Cd₇S₂Se₂Te₃ in #160
functional: PET-OMat-S+D3(BJ) (machine-learned potential)
GH: 13.30 GPa
Young's modulus (Voigt–Reuss–Hill average): 36.43 GPa
elastic stiffness constant C11: 68.52 GPa
elastic stiffness constant C12: 35.85 GPa
elastic stiffness constant C13: 33.43 GPa
elastic stiffness constant C33: 75.19 GPa

TiAlN₂ (titanium aluminum nitride) in #166
functional: optPBE-vdW
near-Fermi-level density of states (DOS, window half-width ≈ 0.2 eV): 0.357 states/eV per atom
average Fermi velocity: 4.609 10⁵ m/s

PCl₅ in #14
functional: optPBE-vdW
remark: doubtful: it includes the strain energy of another functional's geometry
E_f: -0.72 eV atom⁻¹
experiment: PCl5 (P4/n): formation enthalpy = -106 kcal/mol (relative to white phosphorus)

GeMnSe4 in C2/m
functional: r²SCAN
remark: doubtful: it includes the strain energy of another functional's geometry
E_f: -0.42 eV atom⁻¹